First-principles data

Crystal & Case & Method & Remark & Segregation energy of the most favorable segregation site, with respect to an interstitial site in bulk HfO$_{2}$ (negative for binding) [eV] \\
\hline
interstitial H at the (110) twin boundary in monoclinic HfO2 & in charge state -1, with 1.15 nm² of boundary area per solute atom & HSE06 & not checked against measurements; no finite-size charge correction & -0.34 \\